Calculated properties

- Zn(IO3)2 in P2_1: HSE06 calculated least direct gap 4.79 eV
- RbTlI2Br2 in I4mm: HSE06 calculated least direct gap 2.94 eV